Simulation summary

PBEsol0 run on LuScAl2O6 in I-42m, on the lattice of LaScAl2O6 finished: theoretical smallest direct gap = 5.290 eV
PBE run on Ta3SbO10 in Pm, +0.75% uniaxial strain along [010] finished: theoretical smallest direct gap = 1.549 eV
r2SCAN run on Li2TaNbO6 in R-3 finished: effective mass of electrons = 0.63 m0
PBE run on ordered Ge0.1875Si0.8125 in Cm, +1.6% biaxial strain in the (001) plane, other dimensions held finished: average distance from each atom to its closest neighbor = 2.400 angstrom, min. Ge–1NN distance = 2.439 angstrom, first-shell Ge bond distance (max.) = 2.513 angstrom
RPBE run on Pd3Mn in Pm-3m finished: theoretical band-gap energy = 0.00 eV
MACE-MPA-0 (machine-learned potential) run on Ti2ZnMgO6 in Cm finished: min. optical phonon freq. at Γ (imag. as negative) = 102.7 cm⁻¹
PBEsol run on NbSnO4 in R-3m finished: mean atomic volume = 10.7 Å^3/atom
LDA run on AlGa2SbAs2 in I-4m2 finished: mean atomic volume = 24.3 Å^3/atom
PBEsol run on PbSr3F8 in C2/m finished: density = 5.297 g cm⁻³, average distance from each atom to its closest neighbor = 2.499 angstrom, lattice parameter a = 13.60 angstrom, cell parameter along the b axis = 4.101 angstrom, unit-cell parameter c = 7.103 angstrom, β angle of the conventional unit cell = 99.98 °
PBE run on GaAlAsSb in Pmm2, -3% biaxial strain in the (001) plane, other dimensions held (remark: without LO-TO splitting) finished: ω_max(Γ) = 359 cm⁻¹
PBEsol run on HfSnGe2O8 in Cmm2, +0.75% biaxial strain in the (001) plane finished: mean atomic volume = 11.0 Å^3/atom
PBE run on Hf2PbBaO6 in I-42m (remark: doubtful) finished: hole eff. mass (directional harmonic avg.) = 2.165 m0
r2SCAN run on molybdenum disulfide (MoS2), isolated sheet finished: effective mass of electrons = 0.43 m0
EAM (force field) run on Al2WTi in P4/mmm finished: min. optical phonon freq. at Γ (imag. as negative) = 74.67 cm⁻¹
PBEsol run on maricite sodium manganese phosphate in Pnma, -0.5% biaxial strain in the (100) plane (remark: not the ground state) finished: largest on-site spin moment = 4.068 μB, E_strain = 0.224 meV atom⁻¹, mean in-plane stress (negative in compression) = -0.652 GPa
PET-OMat-S (machine-learned potential) run on TiWMoHfO8 in Pmmm, +2% biaxial strain in the (100) plane (remark: doubtful: it relaxed to a cell whose proportions differ from the given one's by over 8%) finished: E_strain = 8.247 meV atom⁻¹, mean in-plane stress (negative in compression) = 5.296 GPa